DFT results

KCaF3 (Pnma) was studied in r2SCAN, where its field gradient Vzz (K) equals -1.20 ×10²¹ V/m², its field gradient's asymmetry (K) equals 0.17, its quadrupole coupling size (K) equals 1.75 MHz, its highest NQR line (K) equals 0.877 MHz, its field gradient Vzz (Ca) equals 0.39 ×10²¹ V/m² and its field gradient's asymmetry (Ca) equals 0.59. Within r²SCAN+rVV10, ScCeSb (I4/mmm, tetragonal) is found to have a field gradient Vzz (Sc) of -1.57 ×10²¹ V/m², a field gradient's asymmetry (Sc) of 0.38, a quadrupole coupling size (Sc) of 8.35 MHz, a highest NQR line (Sc) of 1.76 MHz, a field gradient Vzz (Sb) of 0.92 ×10²¹ V/m² and a field gradient's asymmetry (Sb) of 0.00. Ti<sub>8</sub>C<sub>3</sub>ON<sub>3</sub> (R-3m, rhombohedral) was studied in r2SCAN, where its field gradient Vzz (N) equals 0.34 ×10²¹ V/m², its field gradient's asymmetry (N) equals 0.29, its quadrupole coupling size (N) equals 0.169 MHz and its highest NQR line (N) equals 0.139 MHz. Zn<sub>2</sub>Zr<sub>4</sub>N (Fd-3m, cubic) was studied in r2SCAN, where its field gradient Vzz (Zn) equals 3.59 ×10²¹ V/m², its field gradient's asymmetry (Zn) equals 0.00, its quadrupole coupling size (Zn) equals 10.6 MHz, its highest NQR line (Zn) equals 3.18 MHz, its field gradient Vzz (N) equals 0.19 ×10²¹ V/m² and its field gradient's asymmetry (N) equals 0.00. PaCrAsO<sub>6</sub> (P-31c, trigonal) was studied in r²SCAN+U, where its field gradient Vzz (Cr) equals 0.31 ×10²¹ V/m², its field gradient's asymmetry (Cr) equals 0.00, its quadrupole coupling size (Cr) equals 1.14 MHz, its highest NQR line (Cr) equals 0.570 MHz, its field gradient Vzz (As) equals -0.39 ×10²¹ V/m² and its field gradient's asymmetry (As) equals 0.00. Within r²SCAN+rVV10, C<sub>9</sub>H<sub>14</sub>GdN<sub>3</sub>O<sub>10</sub> (P-1, triclinic) is found to have a field gradient Vzz (Gd) of -5.44 ×10²¹ V/m², a field gradient's asymmetry (Gd) of 0.47, a quadrupole coupling size (Gd) of 167 MHz and a highest NQR line (Gd) of 86.6 MHz. MnNiRb<sub>2</sub>S<sub>4</sub> (Fddd, orthorhombic) was studied in r²SCAN+rVV10, where its field gradient Vzz (S) equals -6.55 ×10²¹ V/m², its field gradient's asymmetry (S) equals 0.26, its quadrupole coupling size (S) equals 11.0 MHz and its highest NQR line (S) equals 5.55 MHz. Within r²SCAN+rVV10, PdCeKSe<sub>3</sub> (P2<sub>1</sub>/m, monoclinic) is found to have a field gradient Vzz (K) of -0.52 ×10²¹ V/m², a field gradient's asymmetry (K) of 0.77, a quadrupole coupling size (K) of 0.753 MHz and a highest NQR line (K) of 0.412 MHz. PbLi<sub>2</sub>SiSeS<sub>3</sub> (Cm, monoclinic) was studied in r2SCAN, where its field gradient Vzz (Li) equals 0.17 ×10²¹ V/m², its field gradient's asymmetry (Li) equals 0.20, its quadrupole coupling size (Li) equals 0.164 MHz, its highest NQR line (Li) equals 0.083 MHz, its field gradient Vzz (Pb) equals -8.40 ×10²¹ V/m² and its field gradient's asymmetry (Pb) equals 0.22. Within r2SCAN, NbTa<sub>2</sub>O<sub>6</sub> (P4<sub>2</sub>/mnm, tetragonal) is found to have a field gradient Vzz (Ta) of 9.93 ×10²¹ V/m², a field gradient's asymmetry (Ta) of 0.44, a quadrupole coupling size (Ta) of 761 MHz, a highest NQR line (Ta) of 160 MHz, a field gradient Vzz (Nb) of 11.2 ×10²¹ V/m² and a field gradient's asymmetry (Nb) of 0.76. Within r2SCAN, AgIrK<sub>2</sub>H<sub>6</sub> (P-3m1, trigonal) is found to have a field gradient Vzz (K) of 2.52 ×10²¹ V/m², a field gradient's asymmetry (K) of 0.00, a quadrupole coupling size (K) of 3.68 MHz, a highest NQR line (K) of 1.84 MHz, a field gradient Vzz (Ag) of -22.7 ×10²¹ V/m² and a field gradient's asymmetry (Ag) of 0.00. PtNiYLa (Amm2, orthorhombic) was studied in r2SCAN, where its field gradient Vzz (La) equals 3.67 ×10²¹ V/m², its field gradient's asymmetry (La) equals 0.90, its quadrupole coupling size (La) equals 18.3 MHz, its highest NQR line (La) equals 3.58 MHz, its field gradient Vzz (Y) equals 4.14 ×10²¹ V/m² and its field gradient's asymmetry (Y) equals 0.43.